{"compound": "CuInPt2", "space_group": "P4/mmm", "method": "DFT (PBEsol)", "resistivity ρ at 300 K [uOhm cm]": 7.4}
{"compound": "Al2C2Y", "space_group": "P-3m1", "method": "DFT (PBEsol)", "resistivity ρ at 300 K [uOhm cm]": 12.1}
{"compound": "CuGa3Ru4", "space_group": "Im-3m", "method": "DFT (PBEsol)", "resistivity ρ at 300 K [uOhm cm]": 13.8}
{"compound": "LiPtTe", "space_group": "F-43m", "method": "r2SCAN meta-GGA", "resistivity ρ at 300 K [uOhm cm]": 22.0}
{"compound": "Rh2SbTe2", "space_group": "P63/mmc", "method": "r2SCAN meta-GGA", "resistivity ρ at 300 K [uOhm cm]": 34.9}
{"compound": "B2CTi2", "space_group": "P63/mmc", "method": "r2SCAN meta-GGA", "resistivity ρ at 300 K [uOhm cm]": 8.9}
{"compound": "AlN2PTi4", "space_group": "P-6m2", "method": "r2SCAN meta-GGA", "resistivity ρ at 300 K [uOhm cm]": 24.9}
{"compound": "Be2CuNi2Si", "space_group": "P-3m1", "method": "r2SCAN meta-GGA", "resistivity ρ at 300 K [uOhm cm]": 8.6}
{"compound": "Be2CoPt", "space_group": "Fm-3m", "method": "r2SCAN meta-GGA", "resistivity ρ at 300 K [uOhm cm]": 2.9}
{"compound": "NbTc", "space_group": "Pm-3m", "method": "r2SCAN meta-GGA", "resistivity ρ at 300 K [uOhm cm]": 4.2}
{"compound": "BeLiPt2", "space_group": "Fm-3m", "method": "DFT (PBEsol)", "resistivity ρ at 300 K [uOhm cm]": 2.5}
{"compound": "Pd5InP", "space_group": "P4/mmm", "method": "DFT (PBEsol)", "resistivity ρ at 300 K [uOhm cm]": 11.5}
{"compound": "Heusler Ni2ScSn", "method": "r2SCAN meta-GGA", "resistivity ρ at 300 K [uOhm cm]": 42.1}
{"compound": "AlIrLiZn", "space_group": "F-43m", "method": "r2SCAN meta-GGA", "resistivity ρ at 300 K [uOhm cm]": 6.6}
{"compound": "SeTh", "space_group": "Pm-3m", "method": "DFT (PBEsol)", "resistivity ρ at 300 K [uOhm cm]": 5.0}
{"compound": "MoP2V", "space_group": "P-6m2", "method": "r2SCAN meta-GGA", "resistivity ρ at 300 K [uOhm cm]": 17.9}
{"compound": "Hf2S", "space_group": "P-3m1", "method": "DFT (PBEsol)", "resistivity ρ at 300 K [uOhm cm]": 22.4}
{"compound": "MgCu2-type Al2Ca", "method": "r2SCAN meta-GGA", "resistivity ρ at 300 K [uOhm cm]": 10.1}
{"compound": "LaRuRhSi2", "space_group": "I-4m2", "method": "DFT (PBEsol)", "resistivity ρ at 300 K [uOhm cm]": 19.5}
{"compound": "Sc6OsBi2", "space_group": "P-62m", "method": "r2SCAN meta-GGA", "resistivity ρ at 300 K [uOhm cm]": 273.9}
{"compound": "HInPd3", "space_group": "Pm-3m", "method": "r2SCAN meta-GGA", "resistivity ρ at 300 K [uOhm cm]": 14.3}
{"compound": "CaGeHRh", "space_group": "P4/nmm", "method": "DFT (PBEsol)", "resistivity ρ at 300 K [uOhm cm]": 20.0}
{"compound": "AuBaGe", "space_group": "P-6m2", "method": "DFT (PBEsol)", "resistivity ρ at 300 K [uOhm cm]": 81.0}
{"compound": "Y3Ga2As2", "space_group": "R-3m", "method": "r2SCAN meta-GGA", "resistivity ρ at 300 K [uOhm cm]": 36.4}